First-principles data

| Compound | Space group | Case | Functional | Result | measured |
|---|---|---|---|---|---|
| NaCl-type barium polonide | - | - | r2SCAN+D4 | computed E_gap 1.81 eV | - |
| SrLa2Te2F4 | I4/mmm | - | r2SCAN+D3(BJ) | heat of formation -3.45 eV/atom | - |
| Ru3CdAl4 | Pmmm | - | DFT (PBEsol) | heat of formation -0.46 eV/atom | - |
| LaCuZn2 | R3m | - | DFT (PBEsol) | density of states within about 0.2 eV of the Fermi energy 0.730 states/eV per atom; mean Fermi speed 3.982 10⁵ m/s; Hill-averaged shear modulus GH 24.94 GPa; VRH Young's modulus 67.14 GPa; elastic stiffness coefficient c11 129.7 GPa; elastic stiffness coefficient c12 56.73 GPa | - |
| AlBP2 | Pmn21 | +1.5% uniaxial strain along [100] | LC-ωPBE | computed E_gap 5.99 eV | - |
| SrCu2Si | P63/mmc | on the lattice of CaCu2Si | OFR2 | density of states within about 0.2 eV of the Fermi energy 0.325 states/eV per atom | - |
| NaLi2YP2 | P-3m1 | - | mBEEF | heat of formation -1.09 eV/atom | - |
| Li4HF3 | Pm-3m | +0.75% shear strain between [110] and [001] | PET-MAD-S 1.6 (machine-learned potential) | E(ε) − E(0) 0.076 meV per atom; shear stress component 0.429 GPa | - |
| NiCu4 | I4/m | +2.4% biaxial strain in the (001) plane | HSE06 hybrid DFT | density of states within about 0.2 eV of the Fermi energy 0.297 states/eV per atom; E(ε) − E(0) 6.185 meV per atom; average of the two in-plane principal stresses (tension taken as positive) 3.001 GPa | - |
| Rb2In2PbSn | P4mm | - | MACE-MPA-0 (machine-learned potential) | bulk modulus K 13 GPa | - |
| Zr3C2N | P-3m1 | - | r2SCAN meta-GGA | room-temperature resistivity 12.3 μΩ-cm | - |
| ordered Cd0.75Hg0.25Te | R3m | - | r2SCAN0 | computed E_gap 1.79 eV | Cd0.75Hg0.25Te (alloy, F-43m): optical gap 1.03 eV (film, electrodeposited, annealed at 300 C, optical absorption) |